DFT results

| Formula | System | Theory | Remark | A_iso(⁹³Nb) [MHz] |
|---|---|---|---|---|
| m-hafnium oxide | Nb–vacancy complex (Nb_Hf–V_O), charge -2, spin 1/2, on the O site with 4 Hf at a mean 2.20 Å, about C1 symmetry, nucleus: Nb with 6 O at 2.08 to 2.36 Å, part of the defect and with the most spin | r²SCAN on HSE06 geometries | transition-metal guests' couplings missed their lab check; much of the isotropic part may be the PAW potential's error; the PAW potential put a test molecule's isotropic part far off; the orbital term is left out, and may be large; in a test radical the isotropic part was over 25% off the all-electron value | -171 |